DFT results

TlInSe2 [R3m, No. 160] by DFT-r2SCAN -> theoretical smallest direct gap 0.997 eV; vs experiment: TlInSe2 (TlSe type, I4/mcm): smallest direct gap = 1.36 eV (single crystal, forbidden direct transition, extrapolated to zero pressure, optical absorption)
K3HCl2 [P-3m1, No. 164], +0.75% uniaxial strain along [11-20] by M05 -> theoretical smallest direct gap 6.179 eV
Ga2BP3 [P3m1], +1.2% uniaxial strain along [0001] by GW (G₀W₀@HSE06) -> theoretical smallest direct gap 2.019 eV
HfPtS2Se2 [P3m1, No. 156] by HSE06+D3(BJ) -> theoretical smallest direct gap 1.877 eV
Zr2SnS6 [P-3m1, No. 164] by PBEsol+SOC -> theoretical smallest direct gap 1.523 eV
Rb2ZnGeS4 [I-42m, No. 121] by DFT (LDA) -> theoretical smallest direct gap 2.826 eV
SiGe [Pmma] by mBJ -> theoretical smallest direct gap 1.224 eV
AlSiP [R3m, No. 160] by optB88-vdW -> theoretical smallest direct gap 1.961 eV